Simulation summary

When Ga$_3$Ta$_5$ [I4/mcm] is calculated with r²SCAN, the ρλ along the worst axis is 33.2 ×10⁻¹⁶ Ω m².